r2SCAN+rVV10 gives an unsupported 6-cation-layer Hf0.5Zr0.5O2 (001) slab cleaved from the monoclinic P21/c phase (Hf and Zr in alternate planes, 2×1 cell, bare, doped with 1 La for Hf and 1 F for O per 53 Å² cell, dopants in the middle layers) (remark: not checked against measurements) a shortest La–F distance of 2.41 Å and a mean bond-vector change far from the dopant atoms of 0.08 Å.